First-principles data

tetragonal intermetallic VNi₄Zn₃ [No. 123] by DFT-r2SCAN => spin polarisation of the current, negative for the minority spin 0.00 %, lowest plasma frequency of any direction 4.79 eV, highest plasma frequency of any direction 5.24 eV, resistivity times mean free path 10.2 10⁻¹⁶ Ω m², resistivity times mean free path, along the best axis 10.1 10⁻¹⁶ Ω m², resistivity times mean free path, along the worst axis 10.4 10⁻¹⁶ Ω m²